Calculated properties

PBEsol gives NiAs-type MgSe (P63/mmc) (+1.5% biaxial strain in the (0001) plane) a lowest zone-centre optic mode frequency (negative when imaginary) of 122.7 cm⁻¹, a direction-averaged lattice contribution to the thermal conductivity at 300 K of 4.038 W/m-K, a κL perpendicular to c at 300 K of 3.495 W/m-K, a c-axis lattice thermal conductivity at 300 K of 5.125 W/m-K and an average κL at 300 K (isotopically pure) of 4.144 W/m-K. PET-MAD-S 1.6 (machine-learned potential) predicts that CdZn3Hg2S5Se (Cm) has a lowest zone-centre optic mode frequency (negative when imaginary) of 12.49 cm⁻¹. r2SCAN gives CaScCuTe3 (Cmcm) a lowest zone-centre optic mode frequency (negative when imaginary) of 44.87 cm⁻¹. LDA gives Pb2SeTe (Pmm2) (+2.4% uniaxial strain along [010], other dimensions held) a lowest zone-centre optic mode frequency (negative when imaginary) of -54.54 cm⁻¹. PBEsol gives Ba2CdIn (Fm-3m) (cell parameters taken from Ba2ZnIn) a lowest zone-centre optic mode frequency (negative when imaginary) of 59.94 cm⁻¹. SevenNet-0 (machine-learned potential) gives Cd3Se2Te (Imm2) a lowest zone-centre optic mode frequency (negative when imaginary) of 36.66 cm⁻¹. r2SCAN predicts that Ba3SrTa2O9 (P-3m1) ((0001) plane strained biaxially by +2%, remaining dimensions unchanged) has a lowest zone-centre optic mode frequency (negative when imaginary) of -76.29 cm⁻¹, an average electronic part of the relative permittivity of 4.042, a zero-frequency electronic refractive index (directional average) of 2.010 and a birefringence Δn (ne − no) of -0.068. GFN1-xTB (tight binding) predicts that Ga4P2AsSb (I-42m) has a lowest zone-centre optic mode frequency (negative when imaginary) of 62.66 cm⁻¹. PBEsol predicts that AlSnO3 (P-31m) has a lowest zone-centre optic mode frequency (negative when imaginary) of 135.6 cm⁻¹, an average electronic part of the relative permittivity of 4.127, a direction-averaged lattice contribution to the thermal conductivity at 300 K of 19.51 W/m-K, a κL perpendicular to c at 300 K of 22.44 W/m-K, a c-axis lattice thermal conductivity at 300 K of 13.64 W/m-K and an average κL at 300 K (isotopically pure) of 19.88 W/m-K. rVV10 predicts that Cu2SbNS8 (C2) has a lowest zone-centre optic mode frequency (negative when imaginary) of 37.75 cm⁻¹. HSE06 predicts that MgYAuGa (F-43m) (+2% [110] uniaxial strain) has a lowest zone-centre optic mode frequency (negative when imaginary) of 78.27 cm⁻¹. PBEsol predicts that SrY2F8 (C2/m) has a lowest zone-centre optic mode frequency (negative when imaginary) of -31.45 cm⁻¹, an average electronic part of the relative permittivity of 2.569 and a zero-frequency electronic refractive index (directional average) of 1.603. PBEsol predicts that Sr2ZnAsBi (P21/m) has a lowest zone-centre optic mode frequency (negative when imaginary) of 32.31 cm⁻¹. r2SCAN gives GeSi5 (I-4m2) a lowest zone-centre optic mode frequency (negative when imaginary) of 121.5 cm⁻¹, a direction-averaged lattice contribution to the thermal conductivity at 300 K of 67.74 W/m-K, a κL perpendicular to c at 300 K of 73.08 W/m-K and an average κL at 300 K (isotopically pure) of 75.54 W/m-K. PBEsol gives TaMn4Pt (F-43m) a lowest zone-centre optic mode frequency (negative when imaginary) of 126.6 cm⁻¹. SevenNet-l3i5 (machine-learned potential) predicts that Hg5Se2Te3 (R3m) has a lowest zone-centre optic mode frequency (negative when imaginary) of 15.94 cm⁻¹.